TaZrN₃ (Pnma) (substrate: Si(001)) was studied in DFT-r2SCAN, where its strain at the best simple match to Si(001) equals 0.7 %, its smallest cell that fits Si(001) within 2% equals 59 Å² and its strain energy on Si(001) equals 0.9 meV per atom.

Within DD-r2SCANH, MgAl2O4 spinel (Fd-3m) is found to have an excess of the least direct gap over the band gap by DD-r2SCANH of 0.01 eV.